Calculated properties

Within r2SCAN+rVV10//rev-vdW-DF2, Rh(chd) adsorbed on Rh(211) (chd: 1,3-cyclohexadiene) (remark: the same calculation in rev-vdW-DF2 missed its lab check; the slab's lower magnetic state isn't used) is found to have a formation energy (against Rh(s), CH4(g) and H2(g)) of 4.51 eV.
Within RPBE//rev-vdW-DF2, cyclo[C(C(C)2)CHCHC(CH2)CHCH] adsorbed on Ru(0001) (remark: the same calculation in rev-vdW-DF2 missed its lab check) is found to have a formation energy (against CH4(g) and H2(g)) of 12.87 eV.
Within HISS, an O vacancy near the interface between amorphous HfO2 and monolayer MoS2, HfO2 on top (in a-HfO2, 3.1 Å from interface 1, site bonded to 3 Hf, EF at the monolayer MoS2 VBM, referenced to molecular O2) (remark: one site in one model; a lower structure may be missing; not checked against measurements) is found to have a formation energy (charge +2) of 1.04 eV.
Within r2SCAN+rVV10//rev-vdW-DF2, TaNI3 on N-terminated ε-TaN(10-11) (remark: the same calculation in rev-vdW-DF2 missed its lab check; some starts fell apart, so it may be short-lived) is found to have a formation energy (against Ta(s), HI(g), NH3(g) and H2(g)) of -8.01 eV.
Within DFT (r2SCAN), oxygen interstitial (O_i) in a-In-Ga-Zn-O with In:Ga:Zn = 3:2:1 (at a site where it rests at charge 0 as a peroxide ion, with O bonded to In at 2.14 Å, In at 2.14 Å, and O bonded to Zn at 1.96 Å, In at 2.24 Å, Zn at 2.30 Å, Fermi level at the conduction band minimum, against ½O2) (remark: a learned potential made the glass; not checked against measurements, and a related check on crystals missed; one site in one model) is found to have a formation energy (charge 0) of 1.03 eV and a formation energy (charge -2) of -0.82 eV.
F on O's site in amorphous Ga-Zn oxide (Ga:Zn = 1:5) (at an O site originally bonded to Zn at 1.89 Å, Zn at 1.94 Å, Zn at 1.96 Å, Zn at 2.19 Å, Fermi level at the conduction band minimum, against ½F2 and ½O2) was studied in HISS (remark: a learned potential made the glass; not checked against measurements; one site in one model; the ion has left its site, so it's more like an interstitial near a neutral vacancy), where its formation energy (charge -1) equals -0.78 eV.
Within DFT (r2SCAN), an O vacancy near the interface of amorphous Al2O3 on amorphous InGa3Zn2O8 (4.9 Å into the amorphous InGa3Zn2O8 from interface 1, at a site bonded to 1 Ga + 1 In + 1 Zn, Fermi level at the VBM of amorphous InGa3Zn2O8, against O2 molecules) (remark: one site in one model; not checked against measurements) is found to have a formation energy (charge +1) of 1.86 eV and a formation energy (charge 0) of 3.68 eV.
SiBrI2 on Si-terminated hexagonal MoSi2(10-11) was studied in optB88-vdW//rev-vdW-DF2 (remark: the same calculation in rev-vdW-DF2 missed its lab check; the surface itself rearranges), where its formation energy (against HBr(g), SiH4(g), HI(g) and H2(g)) equals -3.48 eV.
Within hybrid DFT (HSE06), an O vacancy near the interface of monoclinic HfO2(001) on amorphous SiO2 (4.6 Å into the amorphous SiO2 from interface 2, at a site bonded to 2 Si, Fermi level at the VBM of monoclinic HfO2, against O2 molecules) (remark: one site in one model; not converged with the cell's size; not checked against measurements) is found to have a formation energy (charge +2) of 1.89 eV.
Within optB88-vdW//rev-vdW-DF2, MoI adsorbed on Mo(110) with an O precoverage of 6.2 nm⁻² (lateral cell area: 1.12 nm²) (remark: the same calculation in rev-vdW-DF2 missed its lab check on clean surfaces) is found to have a formation energy (against Mo(s), HI(g) and H2(g)) of -0.26 eV.
Within optB88-vdW//rev-vdW-DF2, surface-bound CH3CH2CH2 on silicon-terminated Mo3Si(110) (remark: the same calculation in rev-vdW-DF2 missed its lab check) is found to have a formation energy (against CH4(g) and H2(g)) of 1.22 eV.
CH2C(O)CCO on the (211) surface of iridium was studied in rev-vdW-DF2 (remark: this method missed its lab check), where its formation energy (against CH4(g), H2O(g) and H2(g)) equals 4.47 eV.
H interstitial near the amorphous HfO2/amorphous InGa3Zn2O8 interface (host a-InGa3Zn2O8, depth from interface 1: 4.9 Å, bonded neighbors: 1 O at q = +1, 1 Ga and 1 Zn at q = -1, Fermi level: VBM of a-InGa3Zn2O8, reservoir: H2 molecules) was studied in HISS (remark: one site in one model; its depth differs with its charge; not checked against measurements), where its formation energy (charge +1) equals -4.15 eV.
BCl adsorbed on Co(0001) was studied in r2SCAN+rVV10//rev-vdW-DF2 (remark: the same calculation in rev-vdW-DF2 missed its lab check), where its formation energy (against BH3(g), HCl(g) and H2(g)) equals -1.97 eV.
Al(C2H5)(EtCp) adsorbed on Al-terminated RuAl(100) was studied in r2SCAN+rVV10//rev-vdW-DF2 (remark: the same calculation in rev-vdW-DF2 missed its lab check), where its formation energy (against Al(s), CH4(g) and H2(g)) equals 8.32 eV.
CH2C(O)CHC(O)CO on the (111) surface of copper was studied in RPBE//rev-vdW-DF2 (remark: the same calculation in rev-vdW-DF2 missed its lab check), where its formation energy (against CH4(g), H2O(g) and H2(g)) equals 10.63 eV.
Within HSE06 (relaxed in HSE06), F_i in a-In-Zn-O (In:Zn = 1:5) (at a site where it rests at charge -1 as a fluoride ion, with F bonded to Zn at 2.03 Å, Zn at 2.13 Å, Zn at 2.46 Å, Zn at 2.47 Å, In at 2.63 Å, Fermi level at the conduction band minimum, against ½F2) (remark: a learned potential made the glass; not checked against measurements; one site in one model; includes a lasting rearrangement of the glass) is found to have a formation energy (charge -1) of -2.60 eV.
a single F-for-O substitution in an amorphous oxide with cation composition In:Ga:Zn = 1:2:1 (in place of an O atom that was bonded to Zn at 1.87 and 1.91 Å and In at 1.99 Å, Fermi level at the bottom of the conduction band, with 1/2 F2 and 1/2 O2 as references) was studied in DD-PBE0 (remark: a learned potential made the glass; not checked against measurements; one site in one model), where its formation energy (charge +1) equals -0.10 eV.
Within DFT (r2SCAN), a single F-for-O substitution in an amorphous oxide with cation composition In:Ga:Zn = 1:4:1 (O position with first-shell Ga at 1.83, 1.92, 2.15 Å in the undefected host, EF at the CB minimum, (1/2)F2 and (1/2)O2 as energy references) (remark: a learned potential made the glass; not checked against measurements; one site in one model) is found to have a formation energy (charge +1) of -0.49 eV.
one added water molecule (whole or as two hydroxyls) in amorphous In-Ga oxide (In:Ga = 2:1) (at a site beside a void where it rests at charge 0 as two hydroxyls, with O bonded to Ga at 2.00 Å, In at 2.18 Å, In at 2.24 Å, and O bonded to In at 2.27 Å, In at 2.27 Å, In at 2.39 Å, Fermi level at the conduction band minimum, against water vapour) was studied in hybrid DFT (HSE06) (remark: a learned potential made the glass; not checked against measurements, and a related check on crystals missed; without dispersion; one site in one model), where its formation energy (charge 0) equals -0.81 eV.
a single F-for-O substitution in an amorphous oxide with cation composition In:Ga:Zn = 5:1:6 (O site with bond lengths of 2.02, 2.03 Å (O–Zn) and 2.17, 2.19 Å (O–In) before defect formation, εF at the CBM, μ = ½E(F2) and ½E(O2)) was studied in HISS (remark: a learned potential made the glass; not checked against measurements; one site in one model), where its formation energy (charge +1) equals -0.97 eV and its formation energy (charge -1) equals -0.28 eV.
Ti(CH3NCH2)(N(CH3)2)Cl2 adsorbed on Si/Ti-terminated C54-TiSi2(131) (axes a < b < c) was studied in r2SCAN+rVV10//rev-vdW-DF2 (remark: the same calculation in rev-vdW-DF2 missed its lab check), where its formation energy (against Ti(s), CH4(g), NH3(g), HCl(g) and H2(g)) equals -3.03 eV.
CH3O adsorbed on the Mo/N-terminated (001) surface of β-Mo2N was studied in rev-vdW-DF2 (remark: this method missed its lab check), where its formation energy (against CH4(g), H2O(g) and H2(g)) equals -0.05 eV.
Within r2SCAN+rVV10//rev-vdW-DF2, CH3CHC* on the Ni-terminated δ-Ni2Si(100) surface (axes b < a < c) (remark: the same calculation in rev-vdW-DF2 missed its lab check) is found to have a formation energy (against CH4(g) and H2(g)) of 2.98 eV.
Within DFT (r2SCAN), an O vacancy near the interface of amorphous Al2O3 on amorphous In3GaZn2O8 (2.0 Å into the amorphous Al2O3 from interface 1, at a site bonded to 2 Al + 1 In, Fermi level at the VBM of amorphous In3GaZn2O8, against O2 molecules) (remark: one site in one model; includes a wider rearrangement of the stack; not converged with the cell's size; not checked against measurements) is found to have a formation energy (charge +1) of 3.39 eV and a formation energy (charge 0) of 4.77 eV.
Within DFT (r2SCAN), an interstitial H2 molecule in amorphous Ga-Zn oxide (Ga:Zn = 5:1) (mean over sites beside voids, Fermi level at the conduction band minimum, against H2 gas) (remark: a learned potential made the glass; not checked against measurements) is found to have a formation energy (charge 0, where H2 stays whole) of 0.19 eV.
chlorine interstitial (Cl_i) in a-In-Ga-Zn-O with In:Ga:Zn = 5:1:3 (at a site where it rests at charge -1 as a chloride ion, with Cl bonded to Zn at 2.54 Å, Zn at 2.54 Å, Zn at 2.62 Å, In at 2.93 Å, Fermi level at the conduction band minimum, against ½Cl2) was studied in DD-PBE0 (remark: a learned potential made the glass; not checked against measurements; one site in one model), where its formation energy (charge -1) equals -1.16 eV.
oxygen interstitial (O_i) in a-In-Ga-Zn-O with In:Ga:Zn = 2:1:1 (at a site where it rests at charge 0 as a peroxide ion, with O bonded to In at 2.18 Å, Ga at 2.19 Å, In at 2.24 Å, and O bonded to In at 2.11 Å, Fermi level at the conduction band minimum, against ½O2) was studied in DFT (r2SCAN) (remark: a learned potential made the glass; not checked against measurements, and a related check on crystals missed; one site in one model), where its formation energy (charge 0) equals 0.66 eV and its formation energy (charge -2) equals -0.66 eV.
Within DFT (r2SCAN), Ga on As's site near the interface of pseudomorphic Al0.25Ga0.75As on GaAs(001) (4.9 Å into the Al0.25Ga0.75As from interface 1, at a site bonded to 1 Al + 3 Ga, Fermi level at the VBM of GaAs, against α-Ga and grey As) (remark: one site in one model; not checked against measurements) is found to have a formation energy (charge +1) of 2.82 eV, a formation energy (charge 0) of 2.71 eV, a formation energy (charge -1) of 2.89 eV and a formation energy (charge -2) of 3.44 eV.
Within DD-PBE0, a single N-for-O substitution in an amorphous oxide with cation composition In:Ga:Zn = 1:1:2 (site: O, original neighbors: Zn 1.96 Å, Zn 1.97 Å, Zn 2.12 Å, In 2.17 Å, Fermi level: CBM, reference states: ½N2 and ½O2) (remark: a learned potential made the glass; not checked against measurements, and a related check on crystals missed; one site in one model) is found to have a formation energy (charge +1) of 6.69 eV and a formation energy (charge -1) of 3.40 eV.
Within DFT (r2SCAN), V_O near the a-SiO2/a-InGaZnO4 interface (0.3 Å into the amorphous SiO2 from interface 1, at a site bonded to 1 In + 1 Si + 1 Zn, Fermi level at the VBM of amorphous InGaZnO4, against O2 molecules) (remark: one site in one model; a nearby site is lower; a lower state of another sort isn't counted; not converged with the cell's size; not checked against measurements) is found to have a formation energy (charge +2) of 1.67 eV.
Within HISS, a single F-for-O substitution in an amorphous oxide with cation composition In:Ga:Zn = 2:1:2 (O position, pre-defect bond distances (Å): 1.94 (Ga), 1.98 (Zn), 1.99 (Zn), 2.22 (In), EC − EF = 0, ref. ½F2 and ½O2) (remark: a learned potential made the glass; not checked against measurements; one site in one model) is found to have a formation energy (charge +1) of -0.25 eV.